Calculated properties

compound, symmetry, method, result
MgSnF₄, P1̄, r2SCAN shifted to the HSE06 gap, refractive index at 589 nm (at 40° from c) 1.70; refractive index at 589 nm (at 23° from a) 1.74; refractive index at 589 nm (at 11° from b) 1.83
dichromium carbide (Cr₂C), P3̄m1, r²SCAN, states at the Fermi level per eV per atom of its element (Cr 3d) 0.99; states at the Fermi level per eV per atom of its element (C 2p) 0.11